Mg at an Ta site in a-Cu₅₀Ta₅₀, avg. over sites / r2SCAN (remark: this method missed its lab check; a learned potential made the glass; only 1 site gave a value; sites were chosen for an easy hop of the host's atom) / activation energy of the vacancy hop relative to that of Ta itself (difference in barriers minus vacancy binding): -1.21 eV
substrate-free HfO₂ film with a thickness of 6 cation layers, cut parallel to the (001) plane of the polar Pca21 crystal, polar axis [001], (1×2) surface cell of 52 Å² with 2 × (OH⁻ adsorbed on the P+ surface, H⁺ on the P− surface) and 2 Sc_Hf + 1 V_O, dopants at the slab center / one-shot HSE06 on r2SCAN+rVV10 orbitals and geometries (remark: not checked against measurements) / solution energy (taking up bixbyite Sc2O3 and giving off monoclinic HfO2): 0.011 eV per Sc